r2SCAN predicts that a (1 1 0)-oriented surface of orthorhombic B₂Hf₂In in Cmmm (thickness t = 6.1 Å) has an average distance from each atom to its closest neighbor of 2.220 angstrom, a film thickness t from the outermost nuclear positions of 5.116 angstrom and a minimum atomic pair distance r_min of 1.712 angstrom.